First-principles data

[r2SCAN+D3(BJ)-ATM] CdMgSeTe (I2₁2₁2₁, no. 24): V/N = 30 Å³/atom
[PBEsol] Na₂Se₅ (C2/m, no. 12): V/N = 24 Å³/atom